First-principles data

Task: estimate the r2SCAN molecular dynamics result for the recoil ejection of HfF5 from the surface of rearranged form of fluorinated monoclinic HfO2(-111), with F, then modified (O replaced by 2 F: 1.5 per nm²) (kick along the outward normal to the group HfF5 as a whole with ligands that it shared with its neighbours, which has 2 Hf-O, 1 Hf-F and 5 F-Hf bonds to the surface and whose Hf lies 3.77 Å below the highest atom, 1.31 nm² cell at 0 K, one trajectory after a recoil of 13.84 eV, the departing fragment being the kicked atoms with any ligands that hung on them, less any that have broken away) (remark: may be off, as the trajectory didn't conserve energy well).
Answer: backward pull on the departing fragment at 166.11 fs 0.35 eV/Å, backward pull on the departing fragment at 195.79 fs 0.94 eV/Å, backward pull on the departing fragment at 231.21 fs 2.15 eV/Å, backward pull on the departing fragment at 278.42 fs 0.25 eV/Å and backward pull on the departing fragment at 327.51 fs -1.80 eV/Å